First-principles data

When a Ga atom (bonded to 5 O at 1.83 to 2.20 Å) in amorphous In-Ga mixed oxide with a molar In-to-Ga ratio of 1:1 (defect-free quenched configuration #3) is calculated with LAK on r2SCAN geometries (remark: such values missed their lab check; a learned potential made the glass), the quadrupole coupling C_Q of ⁷¹Ga is -17.8 MHz.
When a Zn atom (bonded to 4 O; 2.90 Å from the defect) at interstitial H (charge -1; as a hydroxyl; nearest metals Zn at 2.4 Å, In at 2.5 Å, Zn at 2.7 Å, Zn at 2.7 Å and In at 2.9 Å) in amorphous oxide with a metal composition of In:Ga:Zn = 2:1:2 is calculated with HSE06 on r2SCAN geometries (remark: such values missed their lab check; a learned potential made the glass; metals trap two of the electrons, and in HSE06 such forms are almost never as stable as charge +1; includes a lasting rearrangement of the glass), the quadrupole coupling C_Q of ⁶⁷Zn is -9.9 MHz.
When a Zn atom (bonded to 4 O at 1.90 to 2.21 Å) in amorphous Ga-Zn mixed oxide with a molar Ga-to-Zn ratio of 1:2 (defect-free quenched configuration #2) is calculated with HSE06 on r2SCAN geometries (remark: such values missed their lab check; a learned potential made the glass), the quadrupole coupling C_Q of ⁶⁷Zn is 27.4 MHz.
When a Ga atom (bonded to 5 O; to 4 O without the defect; 3.39 Å from the defect) at an O vacancy holding two H (charge +2; as one H on metal and a hydroxyl; the missing O was bonded to 2 In and 2 Zn; nearest metals In at 2.0 Å, In at 2.2 Å, Zn at 2.2 Å, Zn at 2.3 Å and Ga at 3.4 Å) in low-density a-InGaZnO4 (ρ = 5.24 g/cm³) is calculated with LAK on r2SCAN geometries (remark: such values missed their lab check; a learned potential made the glass), the quadrupole coupling C_Q of ⁷¹Ga is 22.9 MHz.
When the reaction CH3CCH* → CH3CC* + H* on Al-terminated Al3Ta(110) is calculated with optB88-vdW//rev-vdW-DF2 (remark: the same calculation in rev-vdW-DF2 missed its lab check), the activation barrier from the adsorbed reactant is 1.32 eV and the energy of the transition state relative to the gas-phase reactant is -0.35 eV.
When the Be + Cu system (two neutral atoms in free space) (lowest-energy electronic solution found, head-on encounter, energy as E_CM) is calculated with scalar-relativistic CCSD(T) (remark: not checked against measurements), the distance of closest approach (at 1 eV) is 1.504 Å, the distance of closest approach (at 3 eV) is 1.367 Å, the distance of closest approach (at 10 eV) is 1.134 Å, the distance of closest approach (at 30 eV) is 0.896 Å, the distance of closest approach (at 100 eV) is 0.666 Å and the distance of closest approach (at 300 eV) is 0.474 Å.
When the gas-phase dissociation GaCl3(PMe3) → GaCl3 + PMe3 is calculated with ωB97M-V//ωB97X-D3(BJ) (remark: not checked against measurements), the bond dissociation energy at 0 K is 1.51 eV.
We ran transition-state theory on r2SCAN+rVV10 on the ligand transfer F* + Al(CH3)3 → CH3* + AlF(CH3)2, which hands CH3 to a top Hf atom (originally bonded to 5 F and 1 O) on amorphous HfO2 with 6.7 F per nm² (1.19 nm² cell) (remark: this method missed its lab check on barriers; a higher saddle may lie on the way; a lower path may exist; one patch of a glass that a learned potential made; the products lie above the transition state; the surface is metastable, as it has a lower form) and found that its log10 of the rate of crossing the barrier in s⁻¹ (from the gas at 1 Torr, per free site, 350 °C) is 3.8, its log10 of the rate constant of crossing the barrier in s⁻¹ (from the adsorbed state, 150 °C) is 6.1, its log10 of the rate constant of crossing the barrier in s⁻¹ (from the adsorbed state, 250 °C) is 7.2 and its log10 of the rate constant of crossing the barrier in s⁻¹ (from the adsorbed state, 350 °C) is 8.0.
When tin on the zirconium site (Sn_Zr) in ferroelectric orthorhombic ZrO2 (chemical potentials referenced to the elemental phases) is calculated with HSE06 hybrid DFT (remark: a hybrid suits this metal reservoir poorly; not checked against measurements), the formation energy with Fermi level in mid gap is 6.24 eV, the most stable charge with Fermi level in mid gap is 0.00 e, the formation energy with Fermi level at valence band top (charge 0) is 6.24 eV and the formation energy with Fermi level at valence band top (charge -2) is 14.90 eV.
When conversion of the ring species cyclo[CH(CH3)CH2CH2CH2CH2]* to cyclo[C(CH3)CH2CH2CH2CH2]* with release of H* onto Ir(111) is calculated with rev-vdW-DF2, the C-H distance in the transition state (breaking bond) is 1.57 Å, the magnitude of the transition state's imaginary frequency (rigid slab) is 845 cm-1, the net Bader charge on the adsorbate in the transition state is 0.12 e and the zero-point correction to the forward barrier is -0.12 eV.
We ran DFT (PBEsol) on Rh_3 on α-cristobalite SiO2(101) with 4.9 F/nm² (most stable configuration found, no reaction with the surface) (remark: the same calculation in r2SCAN+rVV10 missed its lab check; rests on an intact structure that is metastable against reacting with the surface; the flat form isn't level) and found that its energy per atom relative to the bulk metal is 3.79 eV and its binding energy per atom against free atoms (positive if bound) is 2.89 eV.
We ran DD-RSH-CAM on hydrogen on the germanium site (H_Ge) in zinc-blende GeSi and found that its zero phonon line (electron capture at charge 0) is 0.72 eV, its relaxation energy (electron capture at charge 0) is 0.27 eV, its mean phonon energy (electron capture at charge 0) is 29 meV, its lower bound on the Huang Rhys factor (electron capture at charge 0) is 9.4, its classical barrier to nonradiative capture (electron capture at charge 0) is 0.18 eV and its emission peak if radiative (electron capture at charge 0) is 0.44 eV.
We ran r2SCAN meta-GGA on diffusion of interstitial boron in TaN [P-6m2] (in its equilibrium configuration B kicks out a host N atom and occupies its site) (remark: not checked against measurements; the path seems to pass a lower site, so the real barrier is higher; reaching this path from the most stable site may cost more) and found that its migration barrier for diffusion within the (001) plane (without zero-point energy) is 0.61 eV and its migration barrier for diffusion within the (001) plane (with zero-point energy) is 0.58 eV.
We ran HSE06 (partly with r2SCAN force constants) + T-matrix and Boltzmann transport on La on Ga's site in wurtzite GaN [P63mc] (neutral, 1e20 defects/cm³) (remark: the same calculation in r2SCAN missed its lab check; from a small supercell, whose images affect the defect strongly) and found that its mean phonon-defect scattering rate (1 THz) is 0.39 ns⁻¹, its mean phonon-defect scattering rate (1.5 THz) is 3.1 ns⁻¹, its mean phonon-defect scattering rate (2 THz) is 27 ns⁻¹, its mean phonon-defect scattering rate (3 THz) is 190 ns⁻¹, its mean phonon-defect scattering rate (4 THz) is 61 ns⁻¹ and its mean phonon-defect scattering rate (6 THz) is 50 ns⁻¹.
We ran ωB97M-V/SMD//B3LYP-D4 on the solute Zr(OH)3-OZr(OH)3 in liquid H2O (reactant state, dash marks the bond to be attacked) and found that its Zr-O Wiberg bond order (bond to the leaving group) is 0.93, its intrinsic atomic orbital charge on the central Zr is 1.84 e, its intrinsic atomic orbital charge on the leaving O is -0.84 e, its HOMO energy is -10.892 eV and its LUMO energy (may be a diffuse state) is 0.507 eV.
When the gas-phase dissociative ionization e⁻ + SbHBr2 → SbHBr⁺ + Br + 2 e⁻ is calculated with PBE0-D3(BJ)//ωB97X-D3(BJ) (remark: not checked against measurements), the thermochemical threshold energy at 0 K is 11.11 eV.
When the Ar + I system (two neutral atoms in free space) (lowest-energy electronic solution found, head-on encounter, energy as E_CM) is calculated with scalar-relativistic r2SCAN (remark: not checked against measurements), the distance of closest approach (at 1000 eV) is 0.600 Å and the distance of closest approach (at 3000 eV) is 0.4048 Å.
When gaseous SiCl2(NCO)⁻ (singlet, anion of: dichloro(isocyanato)silicon) is calculated with ωB97X-D3(BJ), the zero-point energy is 0.443 eV, the lowest harmonic wavenumber is 21 cm-1 and the highest harmonic wavenumber is 2356 cm-1.
When the reaction GaCH3(g) + NH2* → NH(GaH(CH3))* (insertion in a surface bond) at a surface Al atom on otherwise H-covered AlN(0001) (H on three top atoms in four, a neighbouring Al bears H, 1.00 nm² cell) is calculated with HSE06-D3(BJ)//r2SCAN+rVV10 (remark: not checked against measurements; a higher saddle may lie on the way; an electron probably moves on adsorption; the surface has already gained unpaired spins; the surface rearranged as it relaxed), the activation barrier (from the adsorbed state) is 1.10 eV.
We ran r2SCAN meta-GGA on a freestanding (110) thin film (t = 0.67 nm) of Mo [Im-3m] (3 ML, T = 300 K, I ∥ [1-1-1]) (remark: not checked against measurements) and found that its ballistic conductance per width is 13.4 G₀/nm, its ballistic conductance per cross-sectional area is 1.56 ×10¹⁵ S/m², its ratio to the bulk's ballistic conductance per area is 1.29 and its ratio to the bulk's conductivity (at the same constant relaxation time) is 1.06.
We ran LDA on r2SCAN+rVV10 geometries on a short-circuited Mo(110)/Hf0.5Zr0.5O2(001)/Mo(110) capacitor with a polar Pca2_1 film (8 cation planes thick, ordered alloy, bcc Mo strained to fit the film, single domain, polarization counted from cubic fluorite, with Si in place of all the outermost cations at its top interface, polarized away from the top interface) (remark: not checked against measurements) and found that its shift of the top interface's electron barrier from the stoichiometric interface's is -0.11 eV.
When the Σ37 (610)[001] symmetric tilt grain boundary in fcc Cu is calculated with DFT (PBEsol) (remark: the same calculation in r2SCAN missed its lab check), the grain boundary energy is 0.930 J/m².
We ran LAK on r2SCAN geometries on an O atom (bonded to 2 In and 2 Zn; 3.71 Å from the defect) at interstitial H (charge -1; as a hydroxyl; nearest metals In at 2.2 Å, Zn at 2.4 Å, Zn at 2.5 Å, In at 2.5 Å and In at 2.9 Å) in amorphous oxide with a metal composition of In:Ga:Zn = 5:1:6 (remark: such values missed their lab check; a learned potential made the glass; metals trap two of the electrons, and in HSE06 such forms are almost never as stable as charge +1; includes a lasting rearrangement of the glass) and found that its quadrupole coupling C_Q of ¹⁷O is 2.37 MHz.
We ran transition-state theory with Eckart tunneling on r2SCAN-D4//ωB97X-D3(BJ) on the gas-phase reaction Ru(C2H5)Cp(CO) + Si(OH)(NH2)3 → RuH(OSi(NH2)3)(C2H5)Cp(CO) (second reactant: a molecular model of a silanol on nitride; surface modeled: silicon nitride) (remark: not checked against measurements) and found that its log10 of the rate constant in cm³ molecule⁻¹ s⁻¹ (100 °C, high-pressure limit) is -24.7, its log10 of the rate constant in cm³ molecule⁻¹ s⁻¹ (200 °C, high-pressure limit) is -23.0, its log10 of the rate constant in cm³ molecule⁻¹ s⁻¹ (300 °C, high-pressure limit) is -21.8 and its log10 of the rate constant in cm³ molecule⁻¹ s⁻¹ (400 °C, high-pressure limit) is -20.9.